First-principles data

RPBE on rescaled r²SCAN geometries gives a freestanding nanowire (growth direction [110], diameter 0.64 nm) of Mo3Si (space group Pm-3n) (15 atoms per repeat, as Mo11Si4, 300 K, current along the wire) (remark: not checked against measurements; functionals differ widely on its moments; its moments gain little, and may vanish with more k-points) a ballistic electrical conductance for a chemical potential shift of -0.2 eV of 1.22 G₀, a ballistic electrical conductance for a chemical potential shift of -0.1 eV of 1.28 G₀, a ballistic electrical conductance for a chemical potential shift of +0.1 eV of 1.75 G₀ and a ballistic electrical conductance for a chemical potential shift of +0.2 eV of 1.04 G₀.

RPBE on rescaled r²SCAN geometries gives a freestanding nanowire (growth direction [100], diameter 1.21 nm) of NbP (space group I41md) (24 atoms per repeat, as Nb12P12, 300 K, current along the wire) (remark: not checked against measurements; functionals differ widely on its moments; another spin state competes) a Sharvin conductance of 5.35 G₀, a Sharvin conductance per unit area of 0.356 ×10¹⁵ S/m², a ballistic conductance per area normalized to the bulk value of 5.74 and a conductivity relative to bulk at the same constant relaxation time of 2.81.

r²SCAN gives a freestanding nanowire (growth direction [100], diameter 1.48 nm) of CuAl2 (space group I4/mcm) (72 atoms per repeat, as Al48Cu24, 300 K, current along the wire) (remark: not checked against measurements; partly reconstructed from the ideal cut) a ballistic electrical conductance for a chemical potential shift of -0.1 eV of 10.0 G₀.

r²SCAN gives a freestanding nanowire (growth direction [100], diameter 1.69 nm) of RhSi (space group P213) (82 atoms per repeat, as Rh41Si41, 300 K, current along the wire) (remark: not checked against measurements; partly reconstructed from the ideal cut) a Sharvin conductance of 2.74 G₀, a Sharvin conductance per unit area of 0.0945 ×10¹⁵ S/m², a ballistic conductance per area normalized to the bulk value of 0.988 and a conductivity relative to bulk at the same constant relaxation time of 0.370.